compound & symmetry & system & method & remark & result \\
\hline
P substituting for Ir at the Σ3 (111)[1$\bar{1}$0] symmetric tilt grain boundary in IrAl with the CsCl structure & - & one solute atom per 0.62 nm² & GGA-PBEsol & not checked against measurements; the fracture surfaces are metastable & change in Griffith work of interfacial separation per solute atom (Rice-Wang, negative if embrittling), solute kept at the site where cleavage finds it -1.78 eV \\
the reaction Co(Me-amd)2(g) + 2 SiH2I2(g) → CoSi2(s) + 2 C2H2(g) + 4 HCN(g) + 7 H2(g) + 2 I2(g) & - & Me-amd: N,N'-dimethylacetamidinate & rev-vdW-DF2 & this method missed its lab check, putting depositions too far uphill & reaction energy from total electronic energies 12.12 eV; ΔG$_{rxn}$ (200 °C, each gas at 1 bar) 3.01 eV; ΔG$_{rxn}$ (300 °C, each gas at 1 bar) 1.45 eV; ΔG$_{rxn}$ (400 °C, each gas at 1 bar) -0.12 eV \\
the sublimation Mg2(C9H20NSi)4(s) → Mg2(C9H20NSi)4(g) (C9H20NSi has SMILES C[Si](C)(C)[N-]C1CCCCC1) & - & molecular crystal, space group P-1, 1 formula unit per primitive cell & rev-vdW-DF2 & this method missed its lab check on differences between like compounds & change in zero-point vibrational energy (ZPVE) upon sublimation -0.1 kJ/mol \\
amorphous In-Ga-Zn-O (In:Ga:Zn = 1:1:4) & - & O atom (bonded to 1 In and 3 Zn at 1.95 to 2.13 Å), defect-free, quenched sample 6 & r²SCAN & such values missed their lab check; a learned potential made the glass & ¹⁷O C_Q -3.46 MHz; quadrupolar asymmetry parameter η$_{Q}$ 0.41 \\
Cu & Fm$\bar{3}$m & gallium impurity atom on the (100) facet, unreconstructed, with the step along [011], on the vicinal (9 -1 1) surface with terraces 11.4 Å wide, one Ga per 7.6 Å of step, with Ga in place of a step-edge Cu atom & GGA-PBEsol & - & vertical position with respect to the bulk-terminated step edge (positive upward) 0.01 angstrom; lateral offset from the unrelaxed step edge toward the lower terrace 0.01 angstrom; nearest Ga–Cu separation 2.51 angstrom \\
amorphous In-Ga-Zn-O (In:Ga:Zn = 1:2:1) & - & In atom (bonded to 6 O; 3.63 Å from the defect) at interstitial H (charge -1; as H on metal; nearest metals Zn at 1.6 Å, Ga at 1.8 Å, Ga at 2.6 Å, Ga at 3.2 Å and In at 3.2 Å) & LAK on r²SCAN geometries & such values missed their lab check, which had only other elements; a learned potential made the glass; usually not the lowest form at this charge; includes a lasting rearrangement of the glass & C_Q(¹¹⁵In) 286 MHz \\
Nb$_{2}$N (niobium nitride) & P$\bar{3}$1m & V_N–C complex, the lowest of the inequivalent N sites, C next to 6 Nb, including the vacancy's formation, C taken from diamond, removed N referred to the pure element & RPBE on rescaled r²SCAN geometries & not checked against measurements & solution energy without ZPE correction 0.57 eV \\
tris(silyl)amine on bare Ti(0001) & - & coverage 0.84 per nm², reacted: split into Si3NH3 (on Ti) and 6 × H (on Ti), 6 Si-H bonds opened & r²SCAN+rVV10 & may include a change of the slab's magnetic state; the slab's magnetism is unchecked; the slab's magnetism is probably much exaggerated & non-local dispersion part of the adsorption energy -0.69 eV \\